Simulation summary

With SevenNet-0+D3(BJ) (machine-learned potential), we obtain for ordered Ba0.5Sr0.5Al2O4 (No. 1) (remark: doubtful: the cell and its end members may not have kept one structure) a ΔE_mix vs. C2 SrAl2O4 and C2 BaAl2O4 of 6.221 meV/atom.